Q: What does BEEF-vdW give for $\mathrm{P_{S}}$ (next to 1 Ti and 2 Zr) in a sheet of ordered Zr$_{0.75}$Ti$_{0.25}$S$_2$ (1 in 24) (remark: doubtful)?
A: The work function φ is 6.69 eV.

Task: estimate the optB88-vdW result for the (110) surface plane of ordered Zr$_{2.5}$Ti$_{0.5}$Zn$_2$ [P4/mmm, #123] (4.6 Å film).
Answer: work function φ 4.07 eV